First-principles data

r²SCAN+rVV10 run on non-crystalline Al2O3 carrying 7.2 OH per nm² of surface, N atom (in C8H25N4Zr; bonded to H, 2 C and Zr) of reacted Zr(NMe2)4 (turned into C8H25N4Zr (with H from the slab, on O)), adsorbate coverage of 0.45 per nm² (remark: one small patch, and a learned potential made the glass; the surface is metastable, as it has a lower form; other products may be lower) finished: bond distance R(N–H) = 1.02 Å, minimum bond distance r_min(N–C) = 1.46 Å, largest bond length d(N–C) = 1.47 Å, bond distance R(N–Zr) = 2.58 Å, Δz above the uppermost heavy atom of the adsorbate-free surface = 0.5 Å
r²SCAN+rVV10 run on am-SiO2 with a surface F concentration of 4.1 at./nm², N atom (bonded to 2 H and C, and to Si of the surface) of intact adsorbed BuNH2, adsorbate coverage of 0.69 per nm² (remark: one small patch, and a learned potential made the glass; the surface is metastable, as it has a lower form) finished: bond distance R(N–H) = 1.02 Å, bond distance R(N–C) = 1.50 Å, N(adsorbate)-Si(surface) bond distance = 1.91 Å, Δz above the uppermost heavy atom of the adsorbate-free surface = -2.1 Å